Simulation summary

crystal, functional, remark, activation barrier for migration [eV]
diffusion of the pair of substitutional C and a vacancy on Si sites in bulk MnP-type NiSi, RPBE, not checked against measurements, 0.76